Calculations on Ba2Sr2Zn (I4/mmm) (+2.25% uniaxial strain along [100]) with AM05 yield a density of states within about 0.2 eV of the Fermi energy of 0.948 states/eV per atom, an E_strain of 1.056 meV per atom and a uniaxial normal stress (compression negative) of 0.475 GPa.
Calculations on K₂AuAgTe₂ (C2/m) with PET-OMat-S (machine-learned potential) yield a shear modulus (VRH average) of 5.47 GPa, a Young's modulus E in the Hill approximation of 14.24 GPa, a Poisson's ratio (Voigt–Reuss–Hill average) of 0.303, a longitudinal sound speed in the polycrystalline material of 2.084 km s⁻¹, an aggregate shear-wave velocity V_S of 1.109 km s⁻¹ and an elastic-constant Debye temperature T_D of 108.1 K.
With DFT (LDA), we obtain for RuPt3Al4 (P4/mmm) an average volume per atom of 13.6 Å³/atom.
With rVV10, we obtain for AuGaF₅ (P4/n) (remark: doubtful: differences from other cells or methods may come from unequal k-meshes, smearings or other settings) a density of states within about 0.4 eV of the Fermi energy of 0.254 states/eV per atom.